Calculated properties

## perovskite SrTiO3, (110) film at -3% biaxial strain, space group Imma, pseudocubic axes a ≤ b
LDA results
remark: the same calculation in PBEsol on the r2SCAN+rVV10 structure missed its lab check
optical permittivity along a: 6.41
optical permittivity along b: 6.41
optical permittivity along c: 6.34

## rutile TiO2 with 1 Al for Ti and 1 interstitial H in 8 formula units, lowest arrangement found, (110) film at 0% biaxial strain, space group P1, the ideal rutile cell's axes a ≤ b
LDA results
remark: the same calculation in PBEsol on the r2SCAN+rVV10 structure missed its lab check
optical permittivity along a: 6.52
optical permittivity along b: 6.62
optical permittivity along c: 7.57

## anatase-type TiO<sub>2</sub>, (001) film at -3% biaxial strain, space group I41/amd, the ideal anatase cell's axes a ≤ b
PBEsol on r²SCAN+rVV10 geometries results
remark: this method missed its lab check
optical permittivity along a: 6.77
optical permittivity along b: 6.77
optical permittivity along c: 6.07

## rutile-type TiO<sub>2</sub> with 2 substitutional Al on the Ti sublattice and 1 vacancy on the O sublattice per 8-formula-unit cell, lowest arrangement found, (100) film at -2% biaxial strain, space group P1, the ideal rutile cell's axes
LDA results
remark: the same calculation in PBEsol on the r2SCAN+rVV10 structure missed its lab check
optical permittivity along a: 5.74
optical permittivity along b: 5.52
optical permittivity along c: 6.55